With harmonic transition-state theory on optB88-vdW//rev-vdW-DF2, we obtain for scission of surface-bound MoO(CH₂CHCHCH₂) into surface-bound MoO and CH₂CHCHCH₂ on Mo(110) (remark: the same calculation in rev-vdW-DF2 missed its lab check on barriers; close to its periodic image, so may depend on the cell's size) a log10 of the forward rate constant in s⁻¹ (200 °C) of 3.5, a log10 of the forward rate constant in s⁻¹ (300 °C) of 5.3 and a log10 of the forward rate constant in s⁻¹ (400 °C) of 6.5. With harmonic transition-state theory on optB88-vdW//rev-vdW-DF2, we obtain for the surface reaction CH₃C(CH)OH_ads → CH₃C(C)OH_ads + H_ads on single-crystal Cu(111) (remark: the same calculation in rev-vdW-DF2 missed its lab check on barriers) a log10 of the forward rate constant in s⁻¹ (200 °C) of 3.7, a log10 of the forward rate constant in s⁻¹ (300 °C) of 5.3, a log10 of the forward rate constant in s⁻¹ (400 °C) of 6.5 and a log10 of the backward rate constant in s⁻¹ (300 °C, per site at unit coverages) of 7.3. Calculations on the reaction Ir(Me-amd)(CO)2* + H* → Ir(CO)2* + HMe-amd* on Al/Ir-terminated IrAl(110) (HMe-amd: N,N'-dimethylacetamidine, Me-amd: N,N'-dimethylacetamidinate) with harmonic transition-state theory on RPBE//rev-vdW-DF2 (remark: the saddle is only one stage's, and another may be higher; DFT didn't follow the whole path) yield a log10 of the forward rate constant in s⁻¹ (200 °C, per site at unit coverages) of 3.2, a log10 of the forward rate constant in s⁻¹ (300 °C, per site at unit coverages) of 4.9, a log10 of the forward rate constant in s⁻¹ (400 °C, per site at unit coverages) of 6.1 and a log10 of the backward rate constant in s⁻¹ (300 °C, per site at unit coverages) of 6.7. With harmonic transition-state theory on optB88-vdW//rev-vdW-DF2, we obtain for the reaction Ru(cymene)(chd)* + O* → Ru(chd)* + cyclo[C(CH(CH3)2)CH(O)CHC(CH3)CHCH]* on Ru(0001) (chd: 1,3-cyclohexadiene, cymene: p-cymene) (remark: the same calculation in rev-vdW-DF2 missed its lab check on barriers; only an estimate, as no saddle converged) a log10 of the forward rate constant in s⁻¹ (200 °C, per site at unit coverages) of -3.6, a log10 of the forward rate constant in s⁻¹ (300 °C, per site at unit coverages) of -0.8, a log10 of the forward rate constant in s⁻¹ (400 °C, per site at unit coverages) of 1.2 and a log10 of the backward rate constant in s⁻¹ (300 °C, per site at unit coverages) of -10.3. Calculations on the reaction CH3C(O)CHCHCHC* + O* → CH2C(O)CHCHCHC* + OH* on Rh(211) with harmonic transition-state theory on optB88-vdW//rev-vdW-DF2 (remark: the same calculation in rev-vdW-DF2 missed its lab check on barriers; the barrier may be too low, as DFT didn't follow the whole path) yield a log10 of the forward rate constant in s⁻¹ (200 °C, per site at unit coverages) of -0.5, a log10 of the forward rate constant in s⁻¹ (300 °C, per site at unit coverages) of 1.8, a log10 of the forward rate constant in s⁻¹ (400 °C, per site at unit coverages) of 3.3 and a log10 of the backward rate constant in s⁻¹ (300 °C, per site at unit coverages) of 2.1. With harmonic transition-state theory on rev-vdW-DF2, we obtain for the HF dissociation step (HF* → F* + H*) on IrSi(011) with Si termination in the b < a < c setting (remark: this method missed its lab check on barriers) a log10 of the forward rate constant in s⁻¹ (200 °C) of 10.7, a log10 of the forward rate constant in s⁻¹ (300 °C) of 10.8, a log10 of the forward rate constant in s⁻¹ (400 °C) of 10.9, a log10 of the backward rate constant in s⁻¹ (300 °C, per site at unit coverages) of -2.8 and a log10 of the reaction probability per collision from the gas (300 °C) of -0.6. With harmonic transition-state theory on RPBE//rev-vdW-DF2, we obtain for the reaction Ir(MeCp)(chd)* → Ir(chd)* + (MeCp)* on Ir(111) precovered with 5.0 O per nm² (1.61 nm² cell, chd: 1,3-cyclohexadiene) (remark: the barrier may be too high, as the path starts above the reactants' lowest state; DFT didn't follow the whole path; may be too fast, as any rise to the separated fragments isn't counted; the reactant is unbound in this method, so this means little) a log10 of the forward rate constant in s⁻¹ (200 °C) of 2.1, a log10 of the forward rate constant in s⁻¹ (300 °C) of 4.1 and a log10 of the forward rate constant in s⁻¹ (400 °C) of 5.5. With harmonic transition-state theory on rev-vdW-DF2, we obtain for the reaction CH3CH* → CH2CH* + H* on Al-terminated γ-TiAl(110) (remark: this method missed its lab check on barriers) a log10 of the forward rate constant in s⁻¹ (200 °C) of 3.0, a log10 of the forward rate constant in s⁻¹ (300 °C) of 4.7, a log10 of the forward rate constant in s⁻¹ (400 °C) of 5.9 and a log10 of the backward rate constant in s⁻¹ (300 °C, per site at unit coverages) of 4.6. With harmonic transition-state theory on rev-vdW-DF2, we obtain for the reaction SiHI2* → SiI2* + H* on Ni/Si-terminated NiSi(010) (axes b < a < c) (remark: this method missed its lab check on barriers; a bond is so stretched that an adsorbate may be little more than its pieces; the barrier may be far too high, as the path may not begin at the reactant's lowest pose) a log10 of the forward rate constant in s⁻¹ (200 °C) of 9.9, a log10 of the forward rate constant in s⁻¹ (300 °C) of 10.4 and a log10 of the forward rate constant in s⁻¹ (400 °C) of 10.8. Calculations on the reaction step from CoCl₂* and Si(CH₃)₃* to CoCl* and SiCl(CH₃)₃* on the Co(0001) facet with harmonic transition-state theory on r²SCAN+rVV10//rev-vdW-DF2 (remark: the same calculation in rev-vdW-DF2 missed its lab check on barriers; the saddle is only one stage's, and another may be higher; DFT didn't follow the whole path) yield a log10 of the forward rate constant in s⁻¹ (200 °C, per site at unit coverages) of -6.5, a log10 of the forward rate constant in s⁻¹ (300 °C, per site at unit coverages) of -3.2, a log10 of the forward rate constant in s⁻¹ (400 °C, per site at unit coverages) of -0.9 and a log10 of the backward rate constant in s⁻¹ (300 °C, per site at unit coverages) of 3.8. With harmonic transition-state theory on optB88-vdW//rev-vdW-DF2, we obtain for H loss from cyclic C(CCH₃)CHCHCHCH* to cyclic C(CCH₃)CCHCHCH* and adsorbed H on Si-terminated CoSi₂(111) (remark: the same calculation in rev-vdW-DF2 missed its lab check on barriers) a log10 of the forward rate constant in s⁻¹ (200 °C) of 9.2, a log10 of the forward rate constant in s⁻¹ (300 °C) of 10.0, a log10 of the forward rate constant in s⁻¹ (400 °C) of 10.5 and a log10 of the backward rate constant in s⁻¹ (300 °C, per site at unit coverages) of 8.8. Calculations on the reaction of Al(CH₃CH(CH₂)CH₃)3* with TiI₄* to form Al(CH₃CH(CH₂)CH₃)3I* and TiI₃* on Al-terminated Al₃Ti(110) with harmonic transition-state theory on RPBE//rev-vdW-DF2 yield a log10 of the forward rate constant in s⁻¹ (200 °C, per site at unit coverages) of 12.2, a log10 of the forward rate constant in s⁻¹ (300 °C, per site at unit coverages) of 12.3, a log10 of the forward rate constant in s⁻¹ (400 °C, per site at unit coverages) of 12.4 and a log10 of the backward rate constant in s⁻¹ (300 °C, per site at unit coverages) of 7.4. With harmonic transition-state theory on optB88-vdW//rev-vdW-DF2, we obtain for the reaction Ti(NH2)F* → Ti(NH)F* + H* on N/Ti-terminated TiN(100) (remark: the same calculation in rev-vdW-DF2 missed its lab check on barriers; the barrier may be too low, as DFT didn't follow the whole path) a log10 of the forward rate constant in s⁻¹ (200 °C) of 5.1, a log10 of the forward rate constant in s⁻¹ (300 °C) of 6.5, a log10 of the forward rate constant in s⁻¹ (400 °C) of 7.4 and a log10 of the backward rate constant in s⁻¹ (300 °C, per site at unit coverages) of 10.4. Calculations on the elementary step cyclo[CH(SiCl)CHCHCHCH]* → C5H5* + SiCl* on hexagonal MoSi₂(10-11) (Si termination) with harmonic transition-state theory on rev-vdW-DF2 (remark: this method missed its lab check on barriers) yield a log10 of the forward rate constant in s⁻¹ (200 °C) of 3.6, a log10 of the forward rate constant in s⁻¹ (300 °C) of 5.4, a log10 of the forward rate constant in s⁻¹ (400 °C) of 6.6 and a log10 of the backward rate constant in s⁻¹ (300 °C, per site at unit coverages) of 6.8. With harmonic transition-state theory on r²SCAN+rVV10//rev-vdW-DF2, we obtain for Mo(NH)(PF₃)* → Mo(NH)* + PF₃* on the Mo/N-terminated β-Mo₂N(001) surface (remark: the same calculation in rev-vdW-DF2 missed its lab check on barriers; an earlier saddle may be higher; no saddle was found on the path; further bonds break past the saddle) a log10 of the forward rate constant in s⁻¹ (200 °C) of 5.4, a log10 of the forward rate constant in s⁻¹ (300 °C) of 6.9 and a log10 of the forward rate constant in s⁻¹ (400 °C) of 8.0. With harmonic transition-state theory on RPBE//rev-vdW-DF2, we obtain for NH* → H* + N* dissociation on Si-terminated RhSi(011) (MnP type, axes b < a < c) a log10 of the forward rate constant in s⁻¹ (200 °C) of -3.9, a log10 of the forward rate constant in s⁻¹ (300 °C) of -0.9, a log10 of the forward rate constant in s⁻¹ (400 °C) of 1.2 and a log10 of the backward rate constant in s⁻¹ (300 °C, per site at unit coverages) of 3.2.